AlAs in F-43m, S on As's site at the As core of the 30° Shockley partial, Burgers vector 1/6⟨112⟩, line along ⟨110⟩, glide plane (111), core structure: glide set, with its core atoms paired along the line, one defect per 16.1 Å of line by HSE06 on r2SCAN geometries (remark: not checked against measurements) -> stable q (core site, E_F − E_V = E_g/2) -1 e, stable q (bulk site, E_F − E_V = E_g/2) 1 e
Rh(CH2CHCH2)3 adsorbed on NH-precovered Rh(111) with 5.7 NH per nm², lateral cell area: 1.57 nm² by optB88-vdW//rev-vdW-DF2 (remark: the same calculation in rev-vdW-DF2 missed its lab check on clean surfaces; an adsorbed state may be short-lived; it may split as it lands; it binds differently on the clean surface) -> change in adsorption energy relative to the clean surface (positive = weaker binding) 0.88 eV
the reaction HCHO* → CH2* + O* on Ru(0001) precovered with 2.5 acac per nm², 1.59 nm² cell, acac: acetylacetonate by optB88-vdW//rev-vdW-DF2 (remark: the same calculation in rev-vdW-DF2 missed its lab check on clean surfaces' barriers; the barrier may be too high, as the path starts above the reactants' lowest state) -> activation energy from the adsorbed reactant 1.04 eV, reverse E_a relative to isolated adsorbed products 2.00 eV
inward diffusion of N at the Mo(111) surface, the most weakly bound atom of an adsorbed layer of 9.7 N atoms/nm² (5 per cell), with the others left on the surface, from its most stable site up to 2.15 Å deep to that 2.15 to 4.3 Å deep by r2SCAN+rVV10 on rescaled rev-vdW-DF2 geometries (remark: not checked against measurements; the layer reconstructs the surface, and other reconstructions may be lower; metastable, as a structure with one of the layer's atoms under the surface lies lower; a whole plane shifted sideways, so it may depend on the slab's size; a lower minimum on the outer side makes the barrier from there higher; the saddle leads to a state with another adatom moved) -> overall electronic energy barrier (w/o ZPVE) 1.27 eV
reaction Ni(CH2CHCH2)(Cp)* → Ni(cyclo[CCHCHCHCH])(CH2CHCH2)* + H* on Ni/Si-terminated NiSi(111) precovered with 3.5 CH3 per nm², lateral cell area: 1.16 nm² by optB88-vdW//rev-vdW-DF2 (remark: the same calculation in rev-vdW-DF2 missed its lab check on clean surfaces' barriers; the layer rearranges into a higher form than its reference, and a lower one may exist; the barrier may be far too high, as the path may not begin at the reactant's lowest pose) -> activation energy from the adsorbed reactant 1.27 eV
Be-doped polar orthorhombic HfO2 (Pca2₁) with Be on 3.12% of cation sites and charge-compensating vacancies on 1.56% of O sites, (001) thin film, in-plane biaxial strain 0%, one Hf31BeO63 quasirandom supercell, homogeneous ferroelectric switching along the Pbcm path in which O²⁻ penetrates the cation planes by r2SCAN+rVV10 (remark: not checked against measurements) -> switching barrier E_b 171.8 meV per formula unit, reaction energy of polarization switching, E_final − E_initial, without dopant rearrangement 14.8 meV per formula unit, switched charge density along c divided by two (P_s) 70.4 μC/cm2
amorphous In-Zn oxide (In:Zn = 2:1), O atom (bonded to 2 In and 1 Zn at 1.94 to 2.15 Å), defect-free, quenched sample 3 by r2SCAN meta-GGA (remark: such values missed their lab check; a learned potential made the glass) -> C_Q(¹⁷O) 4.03 MHz, quadrupolar asymmetry parameter η_Q 0.88
wurtzite AlN in P63mc, Mg on Al's site next to Mg on Al's site, charge 0, spin 1, about Cs symmetry, nucleus: Mg with 4 N at 1.99 to 2.19 Å, part of the defect, 2.19 Å from the atom with the most spin by DD-PBE0 on HSE06 geometries -> ²⁵Mg NQCC 20.5 MHz, ∫(ρ↑ − ρ↓) dV over the atom's Voronoi cell 0.024 electrons